MgAs2Te2Se2 (R-3m) was studied in hybrid DFT (HSE06), where its calculated band gap equals 0.97 eV.